First-principles data

- C on Ga's site with added H near the interface of Al2O3 on cation-terminated In0.5Ga0.5As(001), d = 2.9 Å into In0.5Ga0.5As, measured from interface 1 (Al2O3 on the upper, cation-terminated (001) face of In0.5Ga0.5As): HISS (remark: one site in one model; includes a wider rearrangement of the stack; the defect moves or rebonds away from this site; the same calculation in HSE06 missed its lab check) E_t − E_v (+2/0), In0.5Ga0.5As 0.24 eV